DFT results

When elemental sulfur (S) (No. 15) (under 4 GPa pressure) is calculated with PBEsol+D3, the calculated smallest direct gap is 1.944 eV. We ran PET-MAD-S 1.6 (machine-learned potential) on AgGeSeF (No. 129) (remark: without LO-TO splitting) and found that its top optical phonon is 259 cm-1. We ran GGA-PBEsol on CoPt₂ (No. 71) (90° spiral magnetic order) and found that its mean distance to the nearest neighbour is 2.641 Å. We ran MGGAC on Cs₂CaZn₂S₄ (No. 12) (+2% [010] uniaxial strain) and found that its mean electron mass is 0.52 m_e. We ran GGA-PBEsol on Ti3Cu2In3 (P-62m) (+1.6% biaxial strain in the (0001) plane, other dimensions held) and found that its density of states within about 0.2 eV of the Fermi level is 0.910 states/eV per atom, its spin polarisation near the Fermi level is -5.53 %, its largest spin moment on one atom is 0.041 μB, its energy relative to the unstrained cell is 6.456 meV/atom and its mean in-plane stress, positive in tension is 3.885 GPa. When ordered SnSe₁.₅Te₀.₅ (No. 160) is calculated with rVV10, the volume is 28.4 Å³/atom. When NaLiB2C2 (P-6m2) is calculated with r²SCAN, the mean electron mass is 0.36 m_e. We ran GLLB-SC on YAuOS (Cmme) (remark: doubtful) and found that its hole mass (harmonic mean over directions) is 0.386 m_e.